Simulation summary

The reaction Ru(EtCp)2 → C14H17Ru* + H* (by C-H scission; Ru(EtCp)2 = bis(ethylcyclopentadienyl)ruthenium) at a full inhibitor layer of 1,3-diisopropylimidazol-2-ylidene (bound by IiPr → C9H15N2* + ½ H2; 1.9 per nm²) on bare Ru(0001) (1.57 nm² cell, gas at 10 Pa) was studied in transition-state theory on rev-vdW-DF2//r2SCAN+rVV10 (remark: not checked against measurements; assumes that the H is carried off; with estimated vibrations), where its log10 of the net rate per site in s⁻¹, ignoring competing reactions (150 °C) equals -8.2, its log10 of the net rate per site in s⁻¹, ignoring competing reactions (250 °C) equals -6.9 and its log10 of the net rate per site in s⁻¹, ignoring competing reactions (350 °C) equals -6.0.
The reaction Ru(EtCp)2 → C14H17Ru* + H* (by C-H scission, on the surface's metal atoms; Ru(EtCp)2 = bis(ethylcyclopentadienyl)ruthenium) at a full inhibitor layer of butanethiol (bound by BuSH → C4H9S* + ½ H2; 5.3 per nm²) on W(110), with half a layer of O in threefold hollows (2×1) (1.70 nm² cell, gas at 10 Pa) was studied in transition-state theory on r2SCAN+rVV10 (remark: not checked against measurements; from a constrained structure, not a true saddle; the final products' energy is unknown; with estimated vibrations), where its log10 of the net rate per site in s⁻¹, ignoring competing reactions (150 °C) equals -74.4, its log10 of the net rate per site in s⁻¹, ignoring competing reactions (250 °C) equals -60.3 and its log10 of the net rate per site in s⁻¹, ignoring competing reactions (350 °C) equals -50.8.
Within transition-state theory on rev-vdW-DF2//r2SCAN+rVV10, the reaction [C4H9S]* + MoO2Cl2 → Cl* + [C4H9S]MoO2Cl* at a full inhibitor layer of butanethiol (bound by BuSH + OH* → C4H9S* + H2O; 3.8 per nm²), less one molecule per cell, on hydroxylated (1̄11) surface of monoclinic HfO₂ with terminal and bridging OH coverages of 2.3 and 2.3 nm⁻², respectively (1.31 nm² supercell, gas pressure 10 Pa) (remark: not checked against measurements; from a constrained structure, not a true saddle; in the adsorbed product the ligand only bridges to the surface; the product can fall back, so it assumes a further step that takes 1 s; the separated products may be too high; with estimated vibrations) is found to have a log10 of the net rate per site in s⁻¹, ignoring competing reactions (250 °C) of -1.2, a log10 of the net rate per site in s⁻¹, ignoring competing reactions (400 °C) of -2.6 and a log10 of the net rate per site in s⁻¹, ignoring competing reactions (550 °C) of -4.5.
Within transition-state theory on optB88-vdW//r2SCAN+rVV10, the reaction [C8H17O3P]H* + Hf(NMe2)4 → [C8H17O3P]Hf(NMe2)3* + HNMe2 (Hf(NMe2)4 = tetrakis(dimethylamido)hafnium) at a full inhibitor layer of octylphosphonic acid (bound by OctPO3H2 + OH* → PC8H18O3* + H2O; 4.1 per nm²), less one molecule per cell, on amorphous SiO2 with 4.1 OH per nm² (1.45 nm² cell, gas at 10 Pa) (remark: not checked against measurements; a higher saddle may lie on the way; an unconfirmed saddle; one patch of a glass that a learned potential made; the reference layer relaxed to a lower form; the separated products may be too high; the slab has a lower form; with estimated vibrations) is found to have a log10 of the net rate per site in s⁻¹, ignoring competing reactions (150 °C) of 4.1, a log10 of the net rate per site in s⁻¹, ignoring competing reactions (250 °C) of 3.4 and a log10 of the net rate per site in s⁻¹, ignoring competing reactions (350 °C) of 2.4.
The reaction [C6H5N]H* + HfCp(OMe)3 → [C6H5N]Hf(C5H5)(OMe)2* + MeOH (HfCp(OMe)3 = (cyclopentadienyl)trimethoxohafnium) at a full inhibitor layer of aniline (bound by aniline → C6H6N* + ½ H2; 5.4 per nm²), less one molecule per cell, on bare Cu(111) (1.48 nm² cell, gas at 10 Pa) was studied in transition-state theory on optB88-vdW//r2SCAN+rVV10 (remark: not checked against measurements; with estimated vibrations), where its log10 of the net rate per site in s⁻¹, ignoring competing reactions (150 °C) equals -30.1, its log10 of the net rate per site in s⁻¹, ignoring competing reactions (250 °C) equals -24.5 and its log10 of the net rate per site in s⁻¹, ignoring competing reactions (350 °C) equals -21.0.
Within transition-state theory on optB88-vdW//r2SCAN+rVV10, the reaction [CH3O]* + Mo(CO)6 → [CH3O]Mo(CO)5* + CO at a full inhibitor layer of trimethoxy(propyl)silane (bound by Si(nPr)(OMe)3 → SiC5H13O2* + CH3O*; 1.7 per nm²) on bare TiN(100) (1.78 nm² cell, gas at 10 Pa) (remark: not checked against measurements; an unconfirmed saddle; the separated products may be too high; with estimated vibrations) is found to have a log10 of the net rate per site in s⁻¹, ignoring competing reactions (150 °C) of -7.2, a log10 of the net rate per site in s⁻¹, ignoring competing reactions (250 °C) of -6.2 and a log10 of the net rate per site in s⁻¹, ignoring competing reactions (350 °C) of -5.5.